First-principles data

transition-state theory on optB88-vdW//r²SCAN+rVV10 gives the reaction O-H* + Ru(EtCp)2 → O-Ru(EtCp)* + EtCpH (Ru(EtCp)2 = bis(ethylcyclopentadienyl)ruthenium) at a full inhibitor layer of 3-hexyne (bound by hexyne + H* → C6H11*; 3.0 per nm²) on hydroxylated m-ZrO2(-111) with 4.5 bridging OH/nm² (1.33 nm² cell, gas at 10 Pa) (remark: not checked against measurements; from a constrained structure, not a true saddle; with estimated vibrations) an activation energy for reaction out of the adsorbed state from the Arrhenius equation at 250 °C of 5.46 eV, a decadic logarithm of the rate coefficient in s⁻¹ for reaction out of the adsorbed state at 250 °C of -40.1 and a log10 γ (γ = reaction probability per collision) at 250 °C of -50.7. transition-state theory on ωB97M-V//r²SCAN+rVV10 gives the reaction [C6H5N]H* + Hf(NMe2)4 → [C6H5N]Hf(NMe2)3* + HNMe2 (Hf(NMe2)4 = tetrakis(dimethylamido)hafnium) at a full inhibitor layer of aniline (bound by aniline + OH* → C6H6N* + H2O; 4.5 per nm²), less one molecule per cell, on amorphous Al2O3 with 7.2 OH per 100 Å² of surface (1.11 nm² cell, gas at 10 Pa) (remark: not checked against measurements; one patch of a glass that a learned potential made; the slab has a lower form; with estimated vibrations) an activation energy for reaction out of the adsorbed state from the Arrhenius equation at 250 °C of 1.68 eV, a decadic logarithm of the rate coefficient in s⁻¹ for reaction out of the adsorbed state at 250 °C of -7.3, a log10 of the back-reaction rate constant in s⁻¹ at 250 °C of 6.7 and a log10 γ (γ = reaction probability per collision) at 250 °C of -19.3. transition-state theory on optB88-vdW//r²SCAN+rVV10 predicts that the reaction [C2H5O]* + Mo(NtBu)2(NMe2)2 → NMe2* + [C2H5O]Mo(NtBu)2(NMe2) (Mo(NtBu)2(NMe2)2 = bis(tert-butylimido)bis(dimethylamido)molybdenum) at a full inhibitor layer of ethanol (bound by EtOH → C2H5O* + ½ H2; 5.9 per nm²) on clean Mo(110) surface (1.54 nm² cell, gas at 10 Pa) (remark: not checked against measurements; from a constrained structure, not a true saddle; with estimated vibrations) has an activation energy for reaction out of the adsorbed state from the Arrhenius equation at 250 °C of 1.78 eV, a decadic logarithm of the rate coefficient in s⁻¹ for reaction out of the adsorbed state at 250 °C of -7.6, a log10 of the back-reaction rate constant in s⁻¹ at 250 °C of 5.9 and a log10 γ (γ = reaction probability per collision) at 250 °C of -18.9. transition-state theory on optB88-vdW//r²SCAN+rVV10 predicts that the reaction [C2H3O2]* + Mo(cht)(CO)3 → [C2H3O2]Mo(cht)(CO)2* + CO (Mo(cht)(CO)3 = tricarbonyl(cycloheptatriene)molybdenum) at a full inhibitor layer of acetic acid (bound by AcOH → C2H3O2* + ½ H2; 7.4 per nm²) on clean W(110) surface (1.48 nm² cell, gas at 10 Pa) (remark: not checked against measurements; an unconfirmed saddle; with estimated vibrations) has an activation energy for reaction out of the adsorbed state from the Arrhenius equation at 250 °C of 1.53 eV, a decadic logarithm of the rate coefficient in s⁻¹ for reaction out of the adsorbed state at 250 °C of -5.4, a log10 of the back-reaction rate constant in s⁻¹ at 250 °C of 9.5 and a log10 γ (γ = reaction probability per collision) at 250 °C of -16.9. transition-state theory on optB88-vdW//r²SCAN+rVV10 predicts that the reaction Mo(CO)6 → Mo(CO)5* + CO on α-cristobalite SiO2(101) with 4.9 Cl per nm² (1.63 nm² cell, gas at 10 Pa) (remark: r2SCAN+rVV10 missed its lab check on sticking probabilities) has an activation energy for reaction out of the adsorbed state from the Arrhenius equation at 250 °C of 1.43 eV, a decadic logarithm of the rate coefficient in s⁻¹ for reaction out of the adsorbed state at 250 °C of 0.2, a log10 of the back-reaction rate constant in s⁻¹ at 250 °C of 10.5 and a log10 γ (γ = reaction probability per collision) at 250 °C of -12.0. transition-state theory on optB88-vdW//r²SCAN+rVV10 predicts that the reaction [C5H7O2]* + HfCpCl3 → Cl* + [C5H7O2]Hf(C5H5)Cl2* (HfCpCl3 = trichloro(cyclopentadienyl)hafnium) at a full inhibitor layer of acetylacetone (enol) (bound by Hacac → C5H7O2* + ½ H2; 2.7 per nm²) on clean Cu(111) surface (1.48 nm² cell, gas at 10 Pa) (remark: not checked against measurements; from a constrained structure, not a true saddle; the top may be a constrained point on the way into the layer; with estimated vibrations) has an activation energy for reaction out of the adsorbed state from the Arrhenius equation at 250 °C of 0.75 eV, a decadic logarithm of the rate coefficient in s⁻¹ for reaction out of the adsorbed state at 250 °C of 5.3 and a log10 γ (γ = reaction probability per collision) at 250 °C of -5.7. transition-state theory on rev-vdW-DF2//r²SCAN+rVV10 predicts that the reaction O-H* + SiMe3(OMe) → O-SiMe3* + MeOH (SiMe3(OMe) = methoxytrimethylsilane) on amorphous HfO2 with 6.7 OH per nm² (1.19 nm² cell, gas at 10 Pa) (remark: this method missed its lab check on sticking probabilities; one patch of a glass that a learned potential made) has an activation energy for reaction out of the adsorbed state from the Arrhenius equation at 250 °C of 1.04 eV, a decadic logarithm of the rate coefficient in s⁻¹ for reaction out of the adsorbed state at 250 °C of 1.7, a log10 of the back-reaction rate constant in s⁻¹ at 250 °C of 3.9 and a log10 γ (γ = reaction probability per collision) at 250 °C of -8.1. transition-state theory on r²SCAN+rVV10 gives the reaction NH2* + MeSH → SMe* + NH3 (MeSH = methanethiol) on amorphous Si3N4 with 4.3 NH2 and 4.3 NH per nm² (1.16 nm² cell, gas at 10 Pa) (remark: this method missed its lab check on sticking probabilities; its edge-sharing tetrahedra may be unusually reactive; one patch of a glass that a learned potential made; the slab has a lower form) an activation energy for reaction out of the adsorbed state from the Arrhenius equation at 250 °C of 1.18 eV, a log10(ν / s⁻¹) of the reaction out of the adsorbed state at 250 °C of 11.8, a decadic logarithm of the rate coefficient in s⁻¹ for reaction out of the adsorbed state at 250 °C of 0.4, a log10 of the back-reaction rate constant in s⁻¹ at 250 °C of 0.4 and a log10 γ (γ = reaction probability per collision) at 250 °C of -10.6.